DFT results

When a neutral Ge atom on Ga's site in clean GaAs(001) beta2(2x4) (2.55 nm² surface cell) is calculated with rev-vdW-DF2//r2SCAN+rVV10 (remark: r2SCAN+rVV10 missed its lab check), the segregation energy from the sixth atomic layer to the second atomic layer (a threefold site), negative if favourable is -0.48 eV.